Computed values

Compound, Symmetry, Case, Method, Calculated band gap [eV]
Sb2Te3, -, two-dimensional (2D) nanosheet, r²SCAN+D4, 0.9
In4Se3S, No. 156, "biaxially strained by +2.4% in the (0001) plane, cell otherwise fixed", PBE0@PBE, 0.8
Sc3In2AlN6, No. 12, "biaxial ε_∥ = +1.5%, (001) plane", DFT (PBE), 1.6
Ti3Ni3Ga2B, Amm2, +1% biaxial strain in the (001) plane, DFT (PBEsol), 0.0